Calculated properties

Calculations on the (110) surface of Rb2ReBr6 (Fm-3m) (11.1 Å film) with optPBE-vdW (remark: not the ground state) yield a net magnetic moment μ of 0.33 μB/atom. With LDA, we obtain for the CuNa2F4(010) surface (P21/c) (4.6 Å film) a net magnetic moment μ of 0.14 μB/atom. With PBEsol, we obtain for L12 CrNi3 (Pm-3m) a net magnetic moment μ of 0.54 μB/atom. Calculations on an isolated sheet of VMg2Br6 (C2/m) (2 layers) with TASK yield a net magnetic moment μ of 0.33 μB/atom. With HSE06, we obtain for Y3NpH8 (Pm-3m) (remark: not the ground state; doubtful: the cells may be in different spin or electronic states, so their differences needn't come from the stated change) a net magnetic moment μ of 0.30 μB/atom. Calculations on the (0001) surface of NpBr3 (P63/m) (6.5 Å film) with PBEsol yield a net magnetic moment μ of 1.00 μB/atom. With PBEsol+SOC, we obtain for the Rh4Cr(110) surface (I4/m) (4.2 Å film) a net magnetic moment μ of 0.38 μB/atom. With PBEsol, we obtain for Co3NiAl3 (R3m) a net magnetic moment μ of 0.38 μB/atom. With LDA, we obtain for MnS5F (P1) a net magnetic moment μ of 0.52 μB/atom. With PBEsol, we obtain for the Zn3FeSc4(110) surface (P4/mmm) (9.1 Å film) a net magnetic moment μ of 0.08 μB/atom. With MS-PBEl, we obtain for PtCo2Ir (P4/nmm) a net magnetic moment μ of 1.05 μB/atom. With r²SCAN, we obtain for a slab cut parallel to the (100) plane of Ni4Co4Mn (about 11 Å thick (on the ordered crystal's own axes), with Fe for the outermost Ni) a net magnetic moment μ of 1.88 μB/atom. With HSE06, we obtain for Co3Ir6ScZr2 (C2/m) (remark: doubtful: it relaxed to a cell whose proportions differ from the given one's by over 8%) a net magnetic moment μ of 0.71 μB/atom. With PBEsol, we obtain for Al4Pt3Co (Im-3m) a net magnetic moment μ of 0.13 μB/atom. Calculations on the CoIr2(100) surface (C2/m) (14.0 Å film) with BLYP yield a net magnetic moment μ of 0.64 μB/atom. With HISS, we obtain for the (100) surface of VAlO3 (P21/m) (9.8 Å film) (remark: not the ground state) a net magnetic moment μ of 0.40 μB/atom. Calculations on the RhNbSb(110) surface (F-43m) (6.5 Å film) with HSE06 yield a net magnetic moment μ of 0.11 μB/atom. Calculations on FeRuP2 (Pmc21) with r²SCAN yield a net magnetic moment μ of 0.02 μB/atom. Experiment gives SnPtMn (F-43m) a saturation moment per atom of 1.17 μB (C1b). With LDA, we obtain for half-Heusler SnPtMn a net magnetic moment μ of 1.15 μB/atom. With r²SCAN, we obtain for the (0001) surface of CoNi3Cu2 (P-3m1) (12.2 Å film) a net magnetic moment μ of 0.61 μB/atom. With PBEsol, we obtain for the PdCeP(11-20) surface (P63/mmc) (8.3 Å film) a net magnetic moment μ of 0.32 μB/atom. Calculations on the ZnCo3(11-20) surface (P-6m2) (7.5 Å film) with r2SCAN+rVV10 yield a net magnetic moment μ of 1.33 μB/atom. Calculations on Ir2Mn3Se8 (C2/m) with PBEsol (remark: not the ground state) yield a net magnetic moment μ of 0.85 μB/atom. Calculations on Co4Pd2PtMn2 (C2/m) with PBEsol yield a net magnetic moment μ of 1.62 μB/atom. Calculations on the Cu2NiPd3(110) surface (P4/mmm) (8.3 Å film) with LDA yield a net magnetic moment μ of 0.22 μB/atom. Calculations on Ca4RuO6 (R-3c) with r²SCAN yield a net magnetic moment μ of 0.18 μB/atom. With MS-B86bl, we obtain for the SmNa3Br6(11-20) surface (R-3) (3.7 Å film) a net magnetic moment μ of 0.50 μB/atom. Calculations on a (001) film of Fe3Co4 (about 10 Å thick ({100} on the underlying cubic axes), with Pd for the outermost Co) with WC yield a net magnetic moment μ of 1.82 μB/atom. With HISS, we obtain for the Co3Fe5(100) surface (I4/mmm) (9.9 Å film) (remark: doubtful: the cells may be in different spin or electronic states, so their differences needn't come from the stated change) a net magnetic moment μ of 2.58 μB/atom. Calculations on Ru2MgCaO6 (P312) with r²SCAN (remark: not the ground state) yield a net magnetic moment μ of 0.23 μB/atom. Calculations on the Al3Mn4Ta(110) surface (P4/mmm) (10.6 Å film) with r2SCAN+rVV10 yield a net magnetic moment μ of 1.50 μB/atom. With r2SCAN+rVV10, we obtain for Cu6NiCo (P3m1) a net magnetic moment μ of 0.27 μB/atom.